As5P3 (P1) (P1 site ordering, fraction of unlike pairs = 58%) was studied in HSE06+D3(BJ), where its calculated smallest valence-to-conduction band gap at the same k-point equals 0.408 eV. Li3WO3H3 (R3) was studied in vdW-DF, where its calculated smallest valence-to-conduction band gap at the same k-point equals 3.570 eV. Within hybrid DFT (HSE06), Cu2GeTe4Zn (I-42m) is found to have a calculated smallest valence-to-conduction band gap at the same k-point of 0.499 eV. Within B3PW91, BaLa2O6Pb (R-3) is found to have a calculated smallest valence-to-conduction band gap at the same k-point of 4.636 eV and a median ħω of optical transitions of 9.652 eV.